Computed values

LDA gives a sheet of Hg2PBr (R3m) (2 layers) a cleavage energy of 0.2 J/m2.
LDA predicts that a two-dimensional structure of 1T-TiSe2 (1-layer-thick film) has a cleavage energy of 0.3 J/m2.
PBE+D3(BJ) predicts that a two-dimensional structure of rhombohedral TaSTe (R3m) (2 monolayers) has a cleavage energy of 0.7 J/m2.
PBE+D3(BJ) gives a sheet of NbMoSe4 (Pmma) (4 layers) (remark: doubtful: the cell may not be fully relaxed) a cleavage energy of 0.6 J/m2.
r2SCAN+D3(BJ)-ATM gives a sheet of SnPtSe4 (C2/m) (2 layers) a cleavage energy of 0.3 J/m2.
r2SCAN+D3(BJ) gives a two-dimensional structure of gamma-GaSe (R3m) (2 monolayers) a cleavage energy of 0.3 J/m2.
LDA predicts that a two-dimensional structure of rhombohedral Bi2Se3 (R-3m) (1-layer-thick film) has a cleavage energy of 0.3 J/m2.
optB88-vdW predicts that a two-dimensional structure of rhombohedral GeBiSbTe4 (R3m) (2 monolayers) has a cleavage energy of 0.5 J/m2.
PET-OMat-S+D3(BJ) (machine-learned potential) predicts that a two-dimensional structure of trigonal WSSe (P-3m1) (2 monolayers) has a cleavage energy of 0.6 J/m2.
PBE+D3 predicts that a sheet of Janus SnSSe (P3m1) (3 layers) has a cleavage energy of 0.3 J/m2.
LDA gives a sheet of ZrS2 (P-3m1) (3 layers) a cleavage energy of 0.2 J/m2.
PET-OMAD-S+D3(BJ) (machine-learned potential) gives a sheet of Sb2Se3 (Pnma) (1 layer) a cleavage energy of 0.9 J/m2.
r2SCAN+D3(BJ) predicts that a sheet of In3GaTe4 (Pm) (1 layer) has a cleavage energy of 0.2 J/m2.
PET-MAD-S 1.6+D3(BJ) (machine-learned potential) predicts that a sheet of AlCl3 (C2/m) (3 layers) has a cleavage energy of 0.2 J/m2.
rev-vdW-DF2 gives a two-dimensional structure of rhombohedral GeBi2Te4 (R-3m) (2 monolayers) a cleavage energy of 0.3 J/m2.
PET-OMat-S+D3(BJ) (machine-learned potential) gives a sheet of 3R-MoS2 (R3m) (3 layers) a cleavage energy of 0.5 J/m2.
PBE+D3(BJ) gives a two-dimensional structure of monoclinic ZrSnSe4 (P2/m) (2 monolayers) a cleavage energy of 0.4 J/m2.
SevenNet-l3i5+D3(BJ) (machine-learned potential) gives a sheet of ZrSiTe (P4/nmm) (1 layer) a cleavage energy of 0.9 J/m2.
LDA gives a two-dimensional structure of monoclinic TiSnS2Se2 (C2/m) (1-layer-thick film) a cleavage energy of 0.2 J/m2.
LDA predicts that a two-dimensional structure of rhombohedral CrBr3 (1-layer-thick film) has a cleavage energy of 0.2 J/m2.
PBE+D3(BJ) predicts that a two-dimensional structure of rhombohedral NiClBr (R3m) (2 monolayers) has a cleavage energy of 0.3 J/m2.
rev-vdW-DF2 predicts that a two-dimensional structure of rhombohedral BN (3 monolayers) has a cleavage energy of 0.4 J/m2.
r2SCAN+D3(BJ) predicts that a sheet of 3R-TaS2 (R3m) (4 layers) has a cleavage energy of 0.5 J/m2.
PBE+D3(BJ) gives a sheet of Sb4S3Se3 (Pmc21) (2 layers) a cleavage energy of 0.6 J/m2.